DFT results

formula & functional & remark & result \\
\hline
largely disordered Tl3Mg on amorphous Al2O3, with 2 O/nm² at the interface & r²SCAN & a learned potential made the glass & vacuum work function of the electrode cleaved from the insulator 4.212 eV; work per unit area to separate the interface without relaxation 2.216 J m-2 \\
crystalline WAlC2 on amorphous ZrO2, with 4.5 O/nm² at the interface & r²SCAN & a learned potential made the glass & vacuum work function of the electrode cleaved from the insulator 5.275 eV \\